According to LAK on r²SCAN geometries, an O atom (bonded to 3 In; 3.86 Å from the defect) at an O vacancy with one H 3.3 Å away (charge -1; as H on metal; the missing O was bonded to 3 In; the metals nearest to the vacant site are In at 1.4 Å, In at 1.9 Å, In at 2.3 Å, In at 3.1 Å and In at 3.8 Å) in non-crystalline In2O3 (remark: such values missed their lab check; a learned potential made the glass; metals trap two of the electrons, and in HSE06 such forms are almost never as stable as charge +1) has a C_Q(¹⁷O) of 3.62 MHz. At the r2SCAN level, an O atom (bonded to 4 Zn; 3.09 Å from the defect) at an O vacancy holding one H (charge -1; as H on metal; the missing O was bonded to 1 Ga and 2 Zn; nearest metals Zn at 1.4 Å, Ga at 1.6 Å, Zn at 2.3 Å, Zn at 3.2 Å and Zn at 3.3 Å) in amorphous Ga-Zn mixed oxide with a molar Ga-to-Zn ratio of 1:2 (remark: such values missed their lab check; a learned potential made the glass; metals trap two of the electrons, and in HSE06 such forms are almost never as stable as charge +1) shows a C_Q(¹⁷O) of 2.91 MHz and an EFG asymmetry parameter η of 0.81.